{"compound": "HfZrO4", "space_group": "P21", "system": "Pd on Zr's site, an ordered alloy", "method": "r2SCAN meta-GGA", "distance from the Pd atom to its nearest neighbour, O (charge -4) [Å]": 2.06, "displacement of the Pd atom from the lattice site (charge -4) [Å]": 1.17}
{"compound": "hydroxylated (101) face of α-cristobalite SiO2 with 4.9 OH nm⁻² present as single silanols", "system": "band of the antisymmetric C-H stretch of CH3 bonded to O (6 modes per cell) at the reacting site before the step O-Hf(OMe)3* + H2O → O-Hf(OH)(OMe)2* + MeOH (earlier: Hf(OMe)4 monomer binds at O-H and loses OMe as MeOH), cell area 1.6 nm²", "method": "DFT (PBEsol)", "remark": "not checked against measurements", "infrared intensity (per cell, field normal to the surface) [km/mol]": 24}